Calculated properties

| formula | space group | theory | total magnetic moment per atom [Bohr magnetons per atom] |
|---|---|---|---|
| YCdPb | I4/mmm | PBEsol | 0.00 |